Formula	Space group	Case	Theory	Result
ordered GaAs0.8Sb0.2	I-4, no. 82	-	LDA	theoretical band gap 0.2 eV
rock-salt NaCl	-	+2.4% biaxial strain in the (110) plane, other dimensions held	r²SCAN	mean distance to the nearest neighbour 2.827 Å; shortest distance from Cl to its first shell of neighbours 2.827 Å; longest distance from Cl to its first shell of neighbours 2.860 Å
Pt1 S1 Te3 Ti1	Pm, no. 6	-	r²SCAN+D3(BJ)	formation energy -0.7 eV/atom
Sr2Rh	Fm-3m	-	HSE06	lowest optical phonon at the zone centre (negative if imaginary) 91.66 cm⁻¹
As1 Be1 Na1	P4/nmm, no. 129	-	PET-OMat-S+D3(BJ) (machine-learned potential)	bulk modulus 51 GPa
Pd2 Sn1 Sr1	C2/m, no. 12	-	HSE06	density of states within about 0.4 eV of the Fermi level 0.446 states/eV per atom
Hf1 N2 V3	Amm2, no. 38	-	PBEsol+DMFT	largest lasting moment of a d shell in the paramagnet 0.325 μB; largest instantaneous moment of a d shell 1.859 μB; mass enhancement of the quasiparticles 1.376
Ba1 O6 Sb1 Sc1 Sr1	F-43m, no. 216	-	LDA	mean electron effective mass 0.58 m_e
Al4 Cu3 Pt1	P4/mmm, no. 123	-	HSE06	theoretical band gap 0.0 eV
CuS	P63mc	-1.2% biaxial strain in the (0001) plane	r²SCAN	lowest optical phonon at the zone centre (negative if imaginary) 26.84 cm⁻¹
Ge1 Si2	Imma, no. 74	-1% uniaxial strain along [010]	PBEsol	energy relative to the unstrained cell 1.016 meV/atom; uniaxial stress, positive in tension -1.524 GPa
Ba1 O6 Pb1 W1	P312, no. 149	-	HSE06	theoretical smallest direct gap 2.687 eV